[DFT (r2SCAN)] Nb5Si3 (I4/mcm): cohesive energy = 6.49 eV per atom
[r2SCAN+rVV10] Li2ZnSnSe4 (Pc): cohesive energy = 3.33 eV per atom
[r2SCAN+rVV10] CaTi2O4-type MgCr2O4: cohesive energy = 5.56 eV per atom
[r2SCAN+rVV10] double perovskite Sr2CaWO6 (P2_1/c, No. 14): cohesive energy = 6.27 eV per atom
[DFT (r2SCAN)] tetragonal EuSe2 (I4/mcm, No. 140): cohesive energy = 3.99 eV per atom
[DFT (r2SCAN)] ceria (CeO2) (Fm-3m, No. 225): cohesive energy = 6.94 eV per atom
[r2SCAN+rVV10] triclinic K2Mo2O7 (P-1, No. 2): cohesive energy = 5.35 eV per atom
[DFT (r2SCAN)] rocksalt EuSe (Fm-3m, No. 225): cohesive energy = 4.71 eV per atom; vs measured: cohesive energy = 861.8 kJ/mol (atomisation enthalpy at 298.15 K, weighted average of three measurements, Knudsen effusion mass spectrometry)
[DFT (r2SCAN)] K4Nb6O17 (Pna21): cohesive energy = 6.13 eV per atom
[r2SCAN+rVV10] cubic Sb2O3: cohesive energy = 4.27 eV per atom; vs measured: Sb2O3 (phase not stated): cohesive energy = 4.14 eV per atom (heats of formation)
[DFT (r2SCAN)] β-Ge3N4 (P63/m): cohesive energy = 4.56 eV per atom
[r2SCAN+rVV10] hematite (Fe2O3): cohesive energy = 5.41 eV per atom; vs measured: cohesive energy = 4.9479 eV per atom (hexagonal, 0 K)
[DFT (r2SCAN)] cubic CeIn3 (Pm-3m, No. 221): cohesive energy = 3.33 eV per atom
[DFT (r2SCAN)] cubic CaTiO3 (Pm-3m, No. 221): cohesive energy = 6.43 eV per atom
[DFT (r2SCAN)] hcp Os: cohesive energy = 8.04 eV per atom; vs measured: cohesive energy = 8.1 eV per atom (298 K)
[DFT (r2SCAN)] alpha-CeC2: cohesive energy = 6.72 eV per atom
[DFT (r2SCAN)] AsI3 (R-3): cohesive energy = 1.87 eV per atom; vs measured: cohesive energy = 1.76 eV per atom (heats of formation)
[DFT (r2SCAN)] tetragonal UB4 (P4/mbm, No. 127): cohesive energy = 6.61 eV per atom; vs measured: cohesive energy = 6.36 eV per atom (tetragonal, atomization energy from thermochemical data at 298 K)
[DFT (r2SCAN)] LaOs4Sb12 (Im-3): cohesive energy = 4.20 eV per atom
[DFT (r2SCAN)] monoclinic Ca2AlNbO6 (P2_1/c, No. 14): cohesive energy = 6.41 eV per atom
[r2SCAN+rVV10] yellow-phase CsSnI3 (Pnma, No. 62): cohesive energy = 2.79 eV per atom
[DFT (r2SCAN)] monoclinic WCl4 (C2/m, No. 12): cohesive energy = 3.66 eV per atom; vs measured: cohesive energy = 3.76 eV per atom (heats of formation)
[r2SCAN+rVV10] NZP-type RbTi2(PO4)3: cohesive energy = 5.91 eV per atom
[DFT (r2SCAN)] orthorhombic CeSi (Pnma, No. 62): cohesive energy = 5.06 eV per atom